DFT results

crystal  space group  case  method  result
tetragonal strontium hafnate  I4/mcm  +0.75% uniaxial strain along [110]  DFT (LDA)  volume 13.2 Å³ per atom
HfZrNb₂Ga₂  P4/mmm  -  PET-MAD-S 1.6 (machine-learned potential)  ΔH_f -0.47 eV/atom